Computed values

Q: What does BLYP+D3(BJ) give for Sr<sub>2</sub>Si in Fm-3m (on the lattice of Ca2Si)?
A: The Voigt–Reuss–Hill shear modulus is 13.73 GPa, the VRH Young's modulus is 38.46 GPa, the stiffness matrix element C11 is 95.18 GPa, the stiffness matrix element C12 is 48.57 GPa and the stiffness matrix element C44 is 9.50 GPa.